Simulation summary

| Crystal | Symmetry | Case | Method | Result |
|---|---|---|---|---|
| Ir₃Fe | Pm3̄m | (1 1 1) surface plane | the study of adsorption in BEEF-vdW (on RPBE's structures) | spread of the adsorption energy of H over BEEF-vdW's ensemble 0.09 eV; spread of the adsorption energy of O over BEEF-vdW's ensemble 0.15 eV; spread of the adsorption energy of H less that of O over BEEF-vdW's ensemble 0.12 eV |
| AlCoMn₂ | F4̄3m | (1 1 0) surface plane | the study of adsorption in BEEF-vdW (on RPBE's structures) | spread of the adsorption energy of H over BEEF-vdW's ensemble 0.07 eV; spread of the adsorption energy of CH3 over BEEF-vdW's ensemble 0.18 eV; spread of the adsorption energy of H less that of CH3 over BEEF-vdW's ensemble 0.11 eV |
| Ti₂ScN | Cmmm | (1 0 0) surface plane | the study of adsorption in BEEF-vdW (on RPBE's structures) | spread of the adsorption energy of H over BEEF-vdW's ensemble 0.11 eV |
| Zr3Hg | Pm-3n | (100) surface, slab: large | the study of adsorption in BEEF-vdW (on RPBE's structures) | spread of the adsorption energy of H over BEEF-vdW's ensemble 0.08 eV |
| Mo₂NbTi₂ | R3̄m | (112̄0) surface plane | the study of adsorption in BEEF-vdW (on RPBE's structures) | spread of the adsorption energy of H over BEEF-vdW's ensemble 0.05 eV |
| SrMgGe | Pnma | (101) surface | the study of adsorption in BEEF-vdW (on RPBE's structures) | spread of the adsorption energy of H over BEEF-vdW's ensemble 0.17 eV; spread of the adsorption energy of CO over BEEF-vdW's ensemble 0.31 eV; spread of the adsorption energy of H less that of CO over BEEF-vdW's ensemble 0.24 eV |
| LiNi3Ga4 | R-3m | (0001) surface | the study of adsorption in BEEF-vdW (on RPBE's structures) | spread of the adsorption energy of H over BEEF-vdW's ensemble 0.09 eV; spread of the adsorption energy of CO over BEEF-vdW's ensemble 0.26 eV; spread of the adsorption energy of H less that of CO over BEEF-vdW's ensemble 0.19 eV |
| Ta3Ga2N | P4132 | (110) surface | the study of adsorption in BEEF-vdW (on RPBE's structures) | spread of the adsorption energy of H over BEEF-vdW's ensemble 0.09 eV |
| Bi₁₂Au₄Cs | Im3̄ | (1 0 0) surface plane | the study of adsorption in BEEF-vdW (on RPBE's structures) | spread of the adsorption energy of H over BEEF-vdW's ensemble 0.09 eV; spread of the adsorption energy of CO over BEEF-vdW's ensemble 0.13 eV; spread of the adsorption energy of H less that of CO over BEEF-vdW's ensemble 0.12 eV |
| MoTiB₂ | Amm2 | (0 0 1) surface plane | the study of adsorption in BEEF-vdW (on RPBE's structures) | spread of the adsorption energy of H over BEEF-vdW's ensemble 0.09 eV; spread of the adsorption energy of CO over BEEF-vdW's ensemble 0.25 eV; spread of the adsorption energy of H less that of CO over BEEF-vdW's ensemble 0.26 eV |
| IrMo₃Zr₂ | P6₃/mmc | (112̄0) surface plane | the study of adsorption in BEEF-vdW (on RPBE's structures) | spread of the adsorption energy of H over BEEF-vdW's ensemble 0.07 eV |
| Zr3IrN | Cmcm | (130) surface | the study of adsorption in BEEF-vdW (on RPBE's structures) | spread of the adsorption energy of H over BEEF-vdW's ensemble 0.08 eV |
| Ga₃Ni₂ | P3̄m1 | (011̄1) surface plane, slab: large | the study of adsorption in BEEF-vdW (on RPBE's structures) | spread of the adsorption energy of H over BEEF-vdW's ensemble 0.11 eV; spread of the adsorption energy of CO over BEEF-vdW's ensemble 0.10 eV; spread of the adsorption energy of H less that of CO over BEEF-vdW's ensemble 0.09 eV |
| Ta2GaC MAX phase | P63/mmc | (10-10) surface, slab: large | the study of adsorption in BEEF-vdW (on RPBE's structures) | spread of the adsorption energy of H over BEEF-vdW's ensemble 0.08 eV |
| ZrZnCuTe₃ | C2/m | (2 0 1̄) surface plane | the study of adsorption in BEEF-vdW (on RPBE's structures) | spread of the adsorption energy of H over BEEF-vdW's ensemble 0.10 eV |
| TiHf₅N₆ | C2/m | (1 3 1) surface plane | the study of adsorption in BEEF-vdW (on RPBE's structures) | spread of the adsorption energy of H over BEEF-vdW's ensemble 0.21 eV |
| Zr2TiN | Immm | (001) surface | the study of adsorption in BEEF-vdW (on RPBE's structures) | spread of the adsorption energy of H over BEEF-vdW's ensemble 0.13 eV |
| Ti3CN2 | Immm | (010) surface | the study of adsorption in BEEF-vdW (on RPBE's structures) | spread of the adsorption energy of H over BEEF-vdW's ensemble 0.11 eV |
| ScPtGe | Pnma | (101) surface | the study of adsorption in BEEF-vdW (on RPBE's structures) | spread of the adsorption energy of H over BEEF-vdW's ensemble 0.23 eV; spread of the adsorption energy of CH3 over BEEF-vdW's ensemble 0.23 eV; spread of the adsorption energy of H less that of CH3 over BEEF-vdW's ensemble 0.08 eV |
| GaNb₂C MAX phase | - | (101̄0) surface plane | the study of adsorption in BEEF-vdW (on RPBE's structures) | spread of the adsorption energy of H over BEEF-vdW's ensemble 0.07 eV |
| Ti₂CSb | P6₃/mmc | (0001) surface plane | the study of adsorption in BEEF-vdW (on RPBE's structures) | spread of the adsorption energy of H over BEEF-vdW's ensemble 0.13 eV; spread of the adsorption energy of OH over BEEF-vdW's ensemble 0.35 eV; spread of the adsorption energy of H less that of OH over BEEF-vdW's ensemble 0.25 eV |
| NbSiAs | P4/nmm | (0 0 1) surface plane | the study of adsorption in BEEF-vdW (on RPBE's structures) | spread of the adsorption energy of H over BEEF-vdW's ensemble 0.08 eV |
| Ti₅Ga₂N₃ | R3̄m | (011̄2) surface plane | the study of adsorption in BEEF-vdW (on RPBE's structures) | spread of the adsorption energy of H over BEEF-vdW's ensemble 0.07 eV |
| Ag₃Sb | Pmmn | (0 0 1) surface plane | the study of adsorption in BEEF-vdW (on RPBE's structures) | spread of the adsorption energy of H over BEEF-vdW's ensemble 0.11 eV; spread of the adsorption energy of OOH over BEEF-vdW's ensemble 0.36 eV; spread of the adsorption energy of H less that of OOH over BEEF-vdW's ensemble 0.31 eV |
| Zr5BBi3 | P63/mcm | (10-10) surface | the study of adsorption in BEEF-vdW (on RPBE's structures) | spread of the adsorption energy of H over BEEF-vdW's ensemble 0.07 eV |
| Zr2CuSb3 | P-4m2 | (001) surface | the study of adsorption in BEEF-vdW (on RPBE's structures) | spread of the adsorption energy of H over BEEF-vdW's ensemble 0.16 eV |
| stannite Cu2HgSiTe4 | I-42m | (001) surface | the study of adsorption in BEEF-vdW (on RPBE's structures) | spread of the adsorption energy of H over BEEF-vdW's ensemble 0.11 eV |
| GaZnNd | P6₃mc | (101̄0) surface plane, slab: large | the study of adsorption in BEEF-vdW (on RPBE's structures) | spread of the adsorption energy of H over BEEF-vdW's ensemble 0.14 eV |
| Ta₂HfN₄ | Cmcm | (0 0 1) surface plane, slab: large | the study of adsorption in BEEF-vdW (on RPBE's structures) | spread of the adsorption energy of H over BEEF-vdW's ensemble 0.09 eV |
| NiMo₂B₂ | Immm | (1 1 2) surface plane | the study of adsorption in BEEF-vdW (on RPBE's structures) | spread of the adsorption energy of H over BEEF-vdW's ensemble 0.07 eV |
| Cu₃AsS₄ | P4̄3m | (1 1 0) surface plane | the study of adsorption in BEEF-vdW (on RPBE's structures) | spread of the adsorption energy of H over BEEF-vdW's ensemble 0.12 eV; spread of the adsorption energy of CO over BEEF-vdW's ensemble 0.15 eV; spread of the adsorption energy of H less that of CO over BEEF-vdW's ensemble 0.19 eV |
| hcp Hf | P6₃/mmc | (0001) surface plane, slab: large | the study of adsorption in BEEF-vdW (on RPBE's structures) | spread of the adsorption energy of H over BEEF-vdW's ensemble 0.07 eV; spread of the adsorption energy of OH over BEEF-vdW's ensemble 0.25 eV; spread of the adsorption energy of H less that of OH over BEEF-vdW's ensemble 0.22 eV |